r2SCAN meta-GGA run on V₄GaC₂As (P6̄m2, no. 187) finished: phonon-limited in-plane resistivity ρab at 300 K = 24.69 μΩ·cm, phonon-limited resistivity along the c axis at 300 K = 109.6 μΩ·cm, λ = 0.438, electronic MFP λe (T = 300 K) = 4.747 nm
PBEsol+DMFT run on AgCu2InSe4 (I-42m) finished: largest screened d-shell local moment in the paramagnetic phase = 0.023 Bohr magnetons, maximum instantaneous local moment of a d shell = 0.406 Bohr magnetons, quasiparticle mass renormalisation = 1.007